Simulation summary

| Compound | Symmetry | System | Functional | Remark | Substitution energy E$_{sub}$ [eV] |
|---|---|---|---|---|---|
| Mo$_{2}$SSe$_{2}$Te | P3m1 | Se-site Br (site 1 of 2), 1 of 8 replaced | PET-OMat-S (machine-learned potential) | doubtful: it includes the strain energy of another functional's geometry | 0.62 |
| PdNi$_{5}$ | C2/m | Ni-site Co (next to 9 Ni and 3 Pd), 1 of 30 replaced | DFT (PBEsol) | - | 0.00 |
| LiPdGa$_{2}$ | Fm$\bar{3}$m | Pd-site Co, 1 of 8 replaced | DFT (r2SCAN) | doubtful: it includes the strain energy of another functional's geometry | 1.13 |
| Ti$_{3}$Se$_{4}$Te$_{2}$ | P$\bar{3}$m1 | Te-site Sb, 1 of 8 replaced | PBE+D3(BJ) | - | 0.88 |
| YSc$_{2}$AlN$_{4}$ | P2/m | Al-site Ga, 1 of 4 replaced | DFT (LDA) | - | 1.97 |
| IrRh$_{2}$Al$_{3}$ | C2/m | Al-site Ge (next to 2 Ir and 6 Rh), 1 of 12 replaced | TPSS | doubtful: it includes the strain energy of another functional's geometry | 1.76 |
| CuCd$_{2}$GaSe$_{4}$ | I$\bar{4}$2m | Ga-site Zn, 1 of 4 replaced | MACE-MPA-0 (machine-learned potential) | - | -0.02 |
| Sn$_{2}$GeSiO$_{8}$ | Imm2 | Sn-site Sb (site 1 of 2), 1 of 8 replaced | PBE+D3 | doubtful: it includes the strain energy of another functional's geometry | 1.60 |
| B1 hafnium carbide | - | C-site Ge, 1 of 16 replaced | PET-MAD-S 1.6 (machine-learned potential) | - | 2.88 |
| Ga3AsSb2 | P3m1 | Se substituting for As, 1 in 4 | PBE+D3(BJ) | doubtful: it includes the strain energy of another functional's geometry | 0.04 |
| antiperovskite Sr$_{3}$SnO | - | Sn-site P, 1 of 7 replaced | DFT (LDA) | doubtful: it includes the strain energy of another functional's geometry | 0.35 |
| Ga2Al2AsSb3 | R3m | Cd substituting for Al (site 1 of 2), 1 in 8 | SevenNet-0 (machine-learned potential) | - | 0.24 |
| In$_{2}$TeP | R$\bar{3}$m | P-site Se, 1 of 7 replaced | DFT (LDA) | doubtful: it includes the strain energy of another functional's geometry | -0.78 |
| Mg$_{4}$S$_{3}$Te | Pm | Te-site Sb (site 2 of 2), 1 of 4 replaced | PET-OMat-S (machine-learned potential) | - | 2.02 |
| D03 triiron aluminide | - | Al-site In, 1 of 8 replaced | WC | doubtful: it includes the strain energy of another functional's geometry | 1.64 |
| Si$_{8}$C$_{5}$Ge$_{3}$ | P$\bar{4}$ | Ge-site As (site 1 of 2), 1 of 6 replaced | DFT (r2SCAN) | doubtful: it includes the strain energy of another functional's geometry | -0.09 |